Task: estimate the r2SCAN+rVV10 result for a surface Rh atom (bonded to 9 Rh, and to 2 C of the adsorbate; 0.2 Å above the adsorbate-free surface's top heavy atom; one of 2 alike) beside reacted MgCp2 (split into C5H5Mg (on Rh) and C5H5 (on Rh)) on bare Rh(111) (coverage 1.01 per nm²) (remark: other products may be lower).
Answer: shortest Rh–Rh bond length 2.68 Å, longest Rh–Rh bond 2.78 Å, closest Rh–C contact distance to the adsorbate 2.16 Å and max. Rh-C bond length (substrate-adsorbate) 2.22 Å